Simulation summary

HSE06 on r2SCAN geometries gives a Zn atom (bonded to 4 O; 3.43 Å from the defect) at an O vacancy (charge 0; the missing O was bonded to 3 Ga; nearest metals Ga at 1.4 Å, Ga at 1.7 Å, Ga at 2.4 Å, Zn at 3.4 Å and Zn at 3.7 Å) in amorphous Ga-Zn oxide (Ga:Zn = 1:2) (remark: such values missed their lab check; a learned potential made the glass; includes a lasting rearrangement of the glass) a quadrupole coupling C_Q of ⁶⁷Zn of -18.0 MHz. HSE06 on r2SCAN geometries gives a Zn atom (bonded to 4 O at 1.92 to 2.01 Å) in gallium zinc oxide (amorphous, 2 Ga per 1 Zn) (melt-quench model no. 8, without defects) (remark: such values missed their lab check; a learned potential made the glass) a quadrupole coupling C_Q of ⁶⁷Zn of 20.6 MHz. r2SCAN meta-GGA predicts that a Zn atom (bonded to 4 O; 3.84 Å from the defect) at an O vacancy holding one H (charge +1; as H on metal; the missing O was bonded to 3 In and 1 Zn; nearest metals In at 2.0 Å, Zn at 2.3 Å, In at 2.4 Å, In at 2.5 Å and Zn at 2.8 Å) in amorphous In-Ga-Zn oxide (In:Ga:Zn = 2:1:3) (remark: such values missed their lab check; a learned potential made the glass) has a quadrupole coupling C_Q of ⁶⁷Zn of 43.8 MHz and a field-gradient asymmetry η of 0.14. LAK on r2SCAN geometries gives a Zn atom (bonded to 4 O; 3.45 Å from the defect) at an O vacancy (charge +2; the missing O was bonded to 2 Ga and 1 Zn; nearest metals Ga at 2.7 Å, Ga at 3.2 Å, Ga at 3.3 Å, Zn at 3.4 Å and Ga at 3.5 Å) in gallium zinc oxide (amorphous, 1 Ga per 1 Zn) (remark: such values missed their lab check; a learned potential made the glass; includes a lasting rearrangement of the glass) a quadrupole coupling C_Q of ⁶⁷Zn of 13.8 MHz. HSE06 on r2SCAN geometries predicts that a Zn atom (bonded to 4 O; 3.83 Å from the defect) at interstitial H (charge -1; as a hydroxyl; nearest metals Zn at 2.5 Å, Zn at 2.6 Å, Zn at 2.7 Å, Zn at 2.8 Å and Zn at 2.9 Å) in amorphous In-Zn oxide (In:Zn = 1:2) (remark: such values missed their lab check; a learned potential made the glass; it may ionize in a larger cell; metals trap two of the electrons, and in HSE06 such forms are almost never as stable as charge +1; includes a lasting rearrangement of the glass) has a quadrupole coupling C_Q of ⁶⁷Zn of 16.3 MHz. r2SCAN meta-GGA predicts that a Zn atom (bonded to 4 O at 1.93 to 2.15 Å) in gallium zinc oxide (amorphous, 1 Ga per 5 Zn) (melt-quench model no. 5, without defects) (remark: such values missed their lab check; a learned potential made the glass) has a quadrupole coupling C_Q of ⁶⁷Zn of 24.7 MHz and a field-gradient asymmetry η of 0.51. LAK on r2SCAN geometries gives a Zn atom (bonded to 4 O; to 5 O without the defect; 3.75 Å from the defect) at an O vacancy with one H 4.0 Å away (charge -1; as H on metal; the missing O was bonded to 4 Zn; the metals nearest to the vacant site are In at 1.9 Å, Zn at 2.0 Å, Zn at 2.0 Å, Zn at 2.0 Å and In at 3.2 Å) in amorphous In-Zn oxide (In:Zn = 1:5) (remark: such values missed their lab check; a learned potential made the glass; it may ionize in a larger cell; metals trap two of the electrons, and in HSE06 such forms are almost never as stable as charge +1) a quadrupole coupling C_Q of ⁶⁷Zn of 20.7 MHz. r2SCAN meta-GGA predicts that a Zn atom (bonded to 4 O; 3.16 Å from the defect) at an O vacancy with one H 2.5 Å away (charge -1; as H on metal; the missing O was bonded to 1 In and 3 Zn; the metals nearest to the vacant site are Zn at 1.5 Å, Zn at 1.7 Å, In at 2.1 Å, Zn at 2.1 Å and Zn at 3.1 Å) in amorphous In-Zn oxide (In:Zn = 1:3) (remark: such values missed their lab check; a learned potential made the glass; it may ionize in a larger cell; metals trap two of the electrons, and in HSE06 such forms are almost never as stable as charge +1; the sign means little, as η is near 1) has a quadrupole coupling C_Q of ⁶⁷Zn of 15.3 MHz and a field-gradient asymmetry η of 0.98. HSE06 on r2SCAN geometries gives a Zn atom (neighbours O at 1.94, 1.94, 1.97 and 1.99 Å; nearest metal Zn at 2.94 Å; 3.94 Å from the defect) at an O vacancy (charge +2; the missing O was bonded to 4 In; nearest metals In at 2.4 Å, In at 2.4 Å, In at 2.7 Å, In at 2.9 Å and Zn at 3.6 Å) in indium zinc oxide (amorphous, 2 In per 1 Zn) (remark: such values missed their lab check; a learned potential made the glass) a quadrupole coupling C_Q of ⁶⁷Zn of 22.1 MHz and a field-gradient asymmetry η of 0.60. LAK on r2SCAN geometries predicts that a Zn atom (bonded to 4 O; to 3 O without the defect; 3.47 Å from the defect) at an O vacancy holding one H (charge +1; as H on metal; the missing O was bonded to 2 Ga and 1 Zn; nearest metals Ga at 1.7 Å, Zn at 2.2 Å, Ga at 2.9 Å, Ga at 3.0 Å and Zn at 3.3 Å) in amorphous In-Ga-Zn oxide (In:Ga:Zn = 1:2:1) (remark: such values missed their lab check; a learned potential made the glass; includes a lasting rearrangement of the glass) has a quadrupole coupling C_Q of ⁶⁷Zn of 35.7 MHz. HSE06 on r2SCAN geometries gives a Zn atom (neighbours O at 2.03, 2.03, 2.05 and 2.15 Å; H at 1.76 Å; nearest metal Zn at 2.75 Å; 1.76 Å from the defect) at interstitial H (charge -1; as H on metal; nearest metals Zn at 1.8 Å, Zn at 1.8 Å, Zn at 2.5 Å, Zn at 2.7 Å and In at 3.0 Å) in amorphous In-Ga-Zn oxide (In:Ga:Zn = 1:1:2) (remark: such values missed their lab check; a learned potential made the glass; usually not the lowest form at this charge) a quadrupole coupling C_Q of ⁶⁷Zn of 12.2 MHz and a field-gradient asymmetry η of 0.25. HSE06 on r2SCAN geometries predicts that a Zn atom (bonded to 4 O at 1.94 to 2.05 Å) (the higher in coupling of 2 such) in amorphous InGaZnO_x (In/Ga/Zn molar ratio 2/1/2) (melt-quench model no. 5, without defects) (remark: such values missed their lab check; a learned potential made the glass) has a quadrupole coupling C_Q of ⁶⁷Zn of 25.1 MHz. LAK on r2SCAN geometries predicts that a Zn atom (bonded to 5 O; 3.46 Å from the defect) at an O vacancy (charge 0; the missing O was bonded to 2 Ga and 1 Zn; nearest metals Ga at 1.5 Å, Ga at 1.5 Å, Zn at 2.0 Å, Ga at 2.9 Å and Zn at 3.5 Å) in amorphous InGaZnO_x (In/Ga/Zn molar ratio 1/3/2) (remark: such values missed their lab check; a learned potential made the glass; the sign means little, as η is near 1) has a quadrupole coupling C_Q of ⁶⁷Zn of -17.4 MHz. HSE06 on r2SCAN geometries gives a Zn atom (bonded to 4 O at 1.93 to 2.08 Å) in indium zinc oxide (amorphous, 5 In per 1 Zn) (melt-quench model no. 7, without defects) (remark: such values missed their lab check; a learned potential made the glass) a quadrupole coupling C_Q of ⁶⁷Zn of -21.1 MHz. LAK on r2SCAN geometries gives a Zn atom (bonded to 5 O; to 4 O without the defect; 3.13 Å from the defect) at an O vacancy (charge +2; the missing O was bonded to 1 In and 3 Zn; nearest metals Zn at 2.2 Å, Zn at 2.2 Å, Zn at 2.3 Å, In at 2.4 Å and Zn at 3.0 Å) in amorphous InGaZnO_x (In/Ga/Zn molar ratio 1/3/6) (remark: such values missed their lab check; a learned potential made the glass; includes a lasting rearrangement of the glass) a quadrupole coupling C_Q of ⁶⁷Zn of 24.2 MHz. HSE06 on r2SCAN geometries predicts that a Zn atom (bonded to 5 O at 1.90 to 2.18 Å) in amorphous InGaZnO_x (In/Ga/Zn molar ratio 3/2/1) (melt-quench model no. 8, without defects) (remark: such values missed their lab check; a learned potential made the glass) has a quadrupole coupling C_Q of ⁶⁷Zn of 9.2 MHz. r2SCAN meta-GGA predicts that a Zn atom (neighbours O at 1.97, 1.99, 2.01 and 2.13 Å; nearest metal Zn at 2.85 Å; 2.23 Å from the defect) at interstitial H (charge +1; as a hydroxyl; nearest metals Zn at 2.2 Å, In at 2.6 Å, In at 2.7 Å, In at 2.7 Å and In at 2.9 Å) in indium zinc oxide (amorphous, 1 In per 1 Zn) (remark: such values missed their lab check; a learned potential made the glass) has a quadrupole coupling C_Q of ⁶⁷Zn of 10.4 MHz and a field-gradient asymmetry η of 0.65.